Task: estimate the r2SCAN result for alpha-B2O3 (space group P3121) (at 300 K).
Answer: median phonon MFP for thermal transport 13 nm, median group velocity of heat-carrying phonons 3.6 km/s and median τ of heat-carrying phonons 4.5 ps

Q: What does r2SCAN give for Cu2FeSiSe4 (space group I-42m)?
A: The rms vibrational amplitude of copper along a single axis at T = 298 K is 0.127 Å, the rms vibrational amplitude of iron along a single axis at T = 298 K is 0.110 Å, the rms vibrational amplitude of silicon along a single axis at T = 298 K is 0.092 Å and the rms vibrational amplitude of selenium along a single axis at T = 298 K is 0.098 Å.